According to r²SCAN, Mg on Ga's site next to interstitial Be in wurtzite GaN [P63mc] (charge +1, Cs symmetry, local vibrational mode: the highest of 8) has a fraction of the mode's kinetic energy localized on the defect's Be atom of 0.65, a normalized kinetic energy distribution (KED) weight in the mode for a neighboring N atom 1.66 Å away from the defect's Be of 0.12, a normalized kinetic energy distribution (KED) weight in the mode for a neighboring N atom 1.67 Å away from the defect's Be of 0.11 and an angle between the c axis and the displacement of the defect Be atom of 90 °. At the r2SCAN with HSE06 band edges level, the point defect Ru<sub>La</sub> in rhombohedral LAO (remark: less sure for a partly filled d or f shell; r2SCAN misplaces the host's 4f levels; a charge may not be stable; the host's gap may be too narrow) shows a trap level E<sub>t</sub> − E<sub>v</sub> (2-/3-) of 5.19 eV and a trap depth E<sub>c</sub> − E<sub>t</sub> (2-/3-) of 0.12 eV. According to optB88-vdW//rev-vdW-DF2, HI on Cl/Rh(111) at an Cl precoverage of 6.0 atoms/nm² (1.01 nm² cell) (remark: the same calculation in rev-vdW-DF2 missed its lab check on clean surfaces; an adsorbed state may be short-lived) has an adsorption energy penalty vs. the clean surface (positive = weaker binding) of -0.07 eV. At the r²SCAN level, a Zn atom (bonded to 4 O; 3.76 Å from the defect) at an O vacancy holding one H (charge -1; as H on metal; the missing O was bonded to 1 In, 1 Ga and 2 Zn; nearest metals Zn at 1.5 Å, Ga at 1.7 Å, Zn at 2.0 Å, In at 2.6 Å and Ga at 3.5 Å) in a-InGaZnO (In:Ga:Zn = 1:3:6) (remark: not checked against measurements; a learned potential made the glass; metals trap two of the electrons, and in HSE06 such forms are almost never as stable as charge +1; without the cell's charged background, about 0.2 eV higher per unit of positive charge; with the core hole its sign may differ) shows an initial-state ΔBE(Zn 1s) vs. the Zn mean in the defect-free film of -0.14 eV and a ΔE<sub>B</sub>(Zn 1s, initial state) with respect to the same site in the defect-free cell of -0.06 eV. At the HSE06 on r2SCAN geometries level, a Zn atom (neighbours O at 1.98, 2.02, 2.16 and 2.18 Å; H at 1.68 Å; nearest metal Ga at 2.75 Å; 1.68 Å from the defect) at interstitial H (charge -1; as H on metal; nearest metals Zn at 1.7 Å, Ga at 1.7 Å, Zn at 2.8 Å, Ga at 3.1 Å and Ga at 3.1 Å) in amorphous Ga-Zn oxide (Ga:Zn = 5:1) (remark: such values missed their lab check; a learned potential made the glass; usually not the lowest form at this charge) shows a ⁶⁷Zn NQCC (C_Q) of 20.3 MHz and a η<sub>Q</sub> of 0.34. At the HSE level, a C<sub>N</sub>-Si<sub>Al</sub> pair in wurtzite aluminum nitride [P6<sub>3</sub>mc] (charge +1, spin 1/2, about Cs symmetry, nucleus: N with 4 Al at 1.88 to 1.91 Å, 3.02 Å from the atom with the most spin, mean of 2 alike) shows an isotropic part of the nitrogen-14 hyperfine tensor of 4.80 MHz, a dipolar hyperfine coupling T of ¹⁴N (A∥ = A<sub>iso</sub> + 2T) of 2.77 MHz, a quadrupolar coupling constant C<sub>Q</sub> for nitrogen-14 of 0.28 MHz, a quadrupolar asymmetry parameter η<sub>Q</sub> of 0.27, a N↑ − N↓ in the atom's Voronoi cell of 0.050 electrons and a N<sub>s</sub>↑ − N<sub>s</sub>↓ in the atom's PAW sphere of 0.002 electrons. At the harmonic transition-state theory on optB88-vdW//rev-vdW-DF2 level, the reaction Mo(N(CH3)2)4* → Mo(N(CH3)2)3* + N(CH3)2* on Si-terminated tetragonal MoSi2(112) precovered with 1.2 N(CH3)2 per nm² (1.65 nm² cell) (remark: the same calculation in rev-vdW-DF2 missed its lab check on clean surfaces' barriers; the saddle has no imaginary mode on a rigid slab; the barrier may be too low, as DFT didn't follow the whole path) shows a log10 k<sub>f</sub>(200 °C) in s⁻¹ of 12.8, a log10 k<sub>f</sub>(300 °C) in s⁻¹ of 12.8, a log10 k<sub>f</sub>(400 °C) in s⁻¹ of 12.8, a log10 of the reverse rate constant in s⁻¹ at 300 °C, per site at unit coverages of -8.5 and a log10 of the reactive sticking probability at 300 °C, assuming no blocking by the layer of 0.0. According to rev-vdW-DF2, the fragmentation SiFCH<sub>3</sub>(a) → CH<sub>3</sub>(a) + SiF(a) on (210)-oriented HfSi with silicon termination (axis convention b < c < a) has a breaking C-Si bond distance at the TS of 3.09 Å, an imaginary frequency of the transition state (magnitude, rigid slab) of 35 cm⁻¹, a transition-state net Bader charge of the adsorbate of -0.71 e and an E<sub>ZPE</sub>(TS) − E<sub>ZPE</sub>(IS) of -0.07 eV.